Simulation summary

formula; symmetry; case; theory; remark; result
NiSb₃; Im3̄; -; PBEsol with spin–orbit coupling; -; "temperature coefficient of resistivity at room temperature 0.35 % per K; specific electrical resistance at 77 K 7.6 μΩ-cm; resistivity of a 8 nm nanowire along the most favorable of the three axes at room temperature 56 μΩ-cm; current-weighted MFP at room temperature 5.0 nm; Drude momentum relaxation time at room temperature 9.2 fs; electronic thermal conductivity κe at room temperature estimated using the Wiedemann-Franz law 18 W/m·K"
VCu₃Te₂Se₂; Cmm2; hole-type charge carriers; r²SCAN with spin–orbit coupling; The undoped crystal's own electrons and holes change the coefficient by 10 μV/K or more up to 10¹⁸ per cm³ at 600 K and up to 10¹⁹ at 900 K, and the second set's often at heavier doping and lower temperature too. Those values hang on the gap, and on giving electrons and holes the same relaxation time. r2SCAN usually makes a gap too narrow; "Seebeck coefficient (1e+18 cm⁻³ doping, 900 K) 315 μV K⁻¹; Seebeck coefficient (1e+19 cm⁻³ doping, 900 K) 371 μV K⁻¹; Seebeck coefficient (1e+20 cm⁻³ doping, 900 K) 248 μV K⁻¹; Seebeck coefficient (1e+21 cm⁻³ doping, 900 K) 120 μV K⁻¹"